akimotoite (magnesium metasilicate) [R-3], palladium incorporated on the silicon sublattice (Pd_Si), 1 out of 14 by HSE06 hybrid DFT -> calculated widest band gap in the vicinity of the Fermi level 4.665 eV, calculated gap between the highest occupied and lowest unoccupied levels 4.665 eV; vs experiment: undoped MgSiO3 (enstatite, Pbca): band gap 8.8 eV (300 K, normal-incidence specular reflectance)
PbCd3S4 [Pm], bromine incorporated on the sulfur sublattice (Br_S) (next to 3 Cd), 1 out of 16 by HSE06 hybrid DFT -> calculated widest band gap in the vicinity of the Fermi level 1.745 eV, calculated gap between the highest occupied and lowest unoccupied levels 0.000 eV
AgS2 [Cc], neutral silver antisite on the sulfur site (Ag_S) (site 4 of 4), 36-atom supercell by r2SCAN+D4 -> calculated widest band gap in the vicinity of the Fermi level 1.022 eV, calculated gap between the highest occupied and lowest unoccupied levels 0.000 eV
NaBa2O6I [I4/mmm], sulfur incorporated on the oxygen sublattice (S_O), 1 out of 18 by MS0 -> calculated widest band gap in the vicinity of the Fermi level 2.489 eV, calculated gap between the highest occupied and lowest unoccupied levels 2.489 eV
cinnabar (mercuric sulfide) [P3221], molybdenum incorporated on the mercury sublattice (Mo_Hg), 1 out of 12 by HSE06 hybrid DFT (remark: doubtful: the moment doesn't fit the electron count, so bands are partly filled on this k-mesh) -> calculated widest band gap in the vicinity of the Fermi level 1.041 eV, calculated gap between the highest occupied and lowest unoccupied levels 0.000 eV, net spin magnetic moment per cell 2.25 μB, largest local magnetic moment (spin contribution) 2.090 μB; vs experiment: undoped HgS (cinnabar (alpha), P3121): band gap 2.1 eV (direct)
Ba4PBiO [I4mm] by vdW-DF -> calculated widest band gap in the vicinity of the Fermi level 0.929 eV, calculated gap between the highest occupied and lowest unoccupied levels 0.929 eV
AgH3NBr [P21/m] by DD-PBE0 -> calculated widest band gap in the vicinity of the Fermi level 4.642 eV, calculated gap between the highest occupied and lowest unoccupied levels 4.642 eV
GaAl3B4N8 [Cm], P substituting for N (site 3 of 8), 1 in 16 by HSE06 hybrid DFT -> calculated widest band gap in the vicinity of the Fermi level 2.759 eV, calculated gap between the highest occupied and lowest unoccupied levels 2.759 eV
MgV4O10 [P-1] by HSE06 hybrid DFT (remark: doubtful) -> calculated widest band gap in the vicinity of the Fermi level 2.554 eV
AuCu2SbS4 [I-42m] by HSE06 hybrid DFT -> calculated widest band gap in the vicinity of the Fermi level 0.832 eV, calculated gap between the highest occupied and lowest unoccupied levels 0.330 eV
HfZrPtS6 [P3m1], nitrogen incorporated on the sulfur sublattice (N_S) (site 5 of 6), 1 out of 24 by HSE06+D3(BJ) -> calculated widest band gap in the vicinity of the Fermi level 1.341 eV, calculated gap between the highest occupied and lowest unoccupied levels 1.341 eV, net spin magnetic moment per cell 1 μB, largest local magnetic moment (spin contribution) 0.775 μB
ordered Mg0.4Cd0.2Zn0.4S [I-4m2] by HISS -> calculated widest band gap in the vicinity of the Fermi level 3.934 eV, calculated gap between the highest occupied and lowest unoccupied levels 3.934 eV
In2Al2AsSb3 [P-4m2], neutral Al vacancy, 32-atom cell by HSE06 hybrid DFT -> calculated widest band gap in the vicinity of the Fermi level 0.566 eV, calculated gap between the highest occupied and lowest unoccupied levels 0.000 eV
CoPtF6 [R-3], Cr substituting for Co, 1 in 4 by HSE06 hybrid DFT (remark: doubtful) -> calculated widest band gap in the vicinity of the Fermi level 1.528 eV
trirutile nickel tantalate, calcium incorporated on the tantalum sublattice (Ca_Ta), 1 out of 8 by HSE06 hybrid DFT (remark: doubtful) -> calculated widest band gap in the vicinity of the Fermi level 0.925 eV, calculated gap between the highest occupied and lowest unoccupied levels 0.411 eV
hexagonal gadolinia [P-3m1], arsenic incorporated on the oxygen sublattice (As_O) (4-fold site), 1 out of 18 by HSE06 hybrid DFT -> calculated widest band gap in the vicinity of the Fermi level 2.123 eV, calculated gap between the highest occupied and lowest unoccupied levels 1.169 eV, net spin magnetic moment per cell 85 μB, largest local magnetic moment (spin contribution) 6.965 μB; vs experiment: undoped Gd2O3 (Ia-3): band gap 5.2 eV